Calculated properties

formula	symmetry	functional	result
C10H18CdN4O8	C2/m, monoclinic	r2SCAN+rVV10	incompressibility 24 GPa
H5IrNa2	Pnma, orthorhombic	HSE06	theoretical smallest direct gap 4.18 eV; theoretical band gap with SOC 3.74 eV; theoretical E_g^dir (with SOC) 3.86 eV
MnCo4Ge6	I-42m	r2SCAN	plasma frequency 2.80 eV; r.m.s. Fermi speed 3.92 ×10⁵ m/s; product of electrical resistivity ρ and carrier mean free path λ 26.2 ×10⁻¹⁶ Ω m²; lowest plasma frequency ω_p 2.04 eV; highest plasma frequency ω_p in any direction 3.11 eV; figure of merit ρλ along the optimal transport axis 21.8 ×10⁻¹⁶ Ω m²
ScPd2Ge3	I4/mmm	r2SCAN	Ge 4p electron count per atom (filled states) 2.8; occupied Ge 4p band centre relative to E_F -3.62 eV
Ag9BS6	P1, triclinic	r2SCAN shifted to the HSE06 gap	theoretical E_onset − E_g 0.10 eV; optical absorption edge at 10 μm⁻¹ (direct transitions only) 2.48 eV; absorption coefficient at 589 nm from direct transitions 6.7 per μm; ideal solar cell efficiency for a 0.5 μm thick absorber with direct absorption only 29.9 %
MnSe5Zn4	Cm, monoclinic	r2SCAN shifted to the HSE06 gap	long-wavelength refractive index 2.44; electronic dielectric constant 5.97; n(589 nm) 2.61; optical birefringence (λ → ∞) 0.010; birefringence Δn at 589 nm 0.012; optical absorption edge at 1 μm⁻¹ (direct transitions only) 2.59 eV
Au2BaSr	P4/mmm, tetragonal	r2SCAN	incompressibility 40 GPa
MgY4Zn3	Pmmm, orthorhombic	r2SCAN	Y 4d projected DOS at the Fermi level (states/eV per Y atom) 1.48; Zn 3d projected DOS at the Fermi level (states/eV per Zn atom) 0.022
MgMn10N8	C2/m, monoclinic	r2SCAN	Mn 3d electron count per atom (filled states) 5.3; occupied Mn 3d band centre relative to E_F -3.69 eV; N 2p electron count per atom (filled states) 4.4; occupied N 2p band centre relative to E_F -5.30 eV
AsSbTiZr	P63mc, hexagonal	r2SCAN	average QTAIM charge of Zr 1.54 e; average QTAIM charge of Ti 1.38 e; average QTAIM charge of Sb -1.22 e; average QTAIM charge of As -1.70 e
GeO6TeZn	P312, trigonal	r2SCAN with spin–orbit coupling	valence-band spin splitting 0.00 meV; conduction-band spin splitting 0.00 meV
NH4VBP2O8(OH)	P21/c	r2SCAN+U	electron effective mass for density of states calculations 25 m0; effective density of states in the conduction band at 300 K 3.1e+21 cm^-3; energy difference from the first conduction band to the next with the same spin 0.01 eV; m*_DOS,h 20 m0; valence band effective density of states N_v at 300 K 2.2e+21 cm^-3; energy separation to the next valence band of the same spin 0.15 eV